First-principles data

According to mBJ, tetragonal Ba8Sb3AsH4 (I4mm) has an average electron effective mass of 0.32 m₀.